First-principles data

formula & system & method & remark & result \\
\hline
gaseous TiCp(NH2)3 & name: triamido(cyclopentadienyl)titanium & ωB97M-V//ωB97X-D3(BJ) & not checked against measurements & ionisation energy (vertical) 8.38 eV; adiabatic ionisation energy to the rearranged cation 7.62 eV; adiabatic EA 0.45 eV; vertical electron detachment energy of the anion 0.98 eV \\
gaseous ZnCl2(C2H4) & name: dichloro(ethylene)zinc & r2SCAN-D4//ωB97X-D3(BJ) & not checked against measurements & ionisation energy (vertical) 10.10 eV; VEA 0.37 eV; adiabatic EA 1.49 eV; vertical electron detachment energy of the anion 2.49 eV \\